DFT results

HgRbTlTe (F-43m); PBEsol (remark: doubtful); static relative permittivity: 21
GeBiTe3 (R-3), +1.5% uniaxial strain along [1-100]; r2SCAN+D3(BJ); ΔE vs. the undeformed cell: 1.057 meV/atom; axial stress under uniaxial loading (tensile positive): 0.653 GPa
Ca2NCl (R-3m); PET-OMat-S+D3(BJ) (machine-learned potential); average volume per atom: 19 Å³/atom
NaGeO6I (P312); HSE06+BSE; exciton binding energy (lowest direct state): 1.490 eV; optical gap (lowest bright exciton): 4.143 eV; 589 nm refractive index with excitonic contributions included: 1.870
BaSr5O6 (C2/m); rigid-ion Morse (force field); bulk modulus B: 72 GPa
AlLiTe2 (P-3m1); PBEsol; average volume per atom: 24 Å³/atom
Ta4Se3S5 (Cm); rVV10; formation energy per atom: -1.0 eV/atom
PdNb2 (I4/mcm), on the lattice of Nb2Ni; PBEsol (remark: without LO-TO splitting); highest-frequency Γ mode without LO–TO splitting: 407 cm-1
Sn2TiTaC4 (P3m1); r²SCAN; mass per unit volume: 7.186 g/cc; avg. NN distance rNN: 2.090 angstrom; unit-cell edge length a: 3.467 angstrom; lattice parameter c: 11.41 angstrom; mean distance between the tantalum site and the 4 closest atoms: 2.094 angstrom
Ta2HfC2 (Immm); r²SCAN; average volume per atom: 14 Å³/atom
AlGa2In2As5 (R3m); MS2 (remark: doubtful: the gap is so narrow that the bands may be inverted); hole effective mass mh* harmonically averaged over directions: 0.080 mₑ
PdCo2Fe3 (P2/m); r²SCAN (remark: doubtful: it relaxed to a cell whose proportions differ from the given one's by over 8%); average volume per atom: 12 Å³/atom